Computed values

1. Si2N2O (space group Cmc21), (110) surface, 18.9 Å film: PBE+D2 (remark: doubtful: it includes the strain energy of another functional's geometry) surface energy 1.96 J/m2